Calculated properties

With r2SCAN, we obtain for Ca2BaF6 (C2/m, monoclinic) a √⟨u_a²⟩ of F at 298 K of 0.150 Å, a √⟨u_b²⟩ of F at 298 K of 0.163 Å and an rms thermal displacement of F atoms parallel to c at 298 K of 0.148 Å.

With r2SCAN, we obtain for Sr3CdPtO6 (R-3c) a centroid of the Sr-projected phonon DOS of 143 cm^-1, a centroid of the Cd-projected phonon DOS of 135 cm^-1, a centroid of the Pt-projected phonon DOS of 197 cm^-1 and a centroid of the O-projected phonon DOS of 389 cm^-1.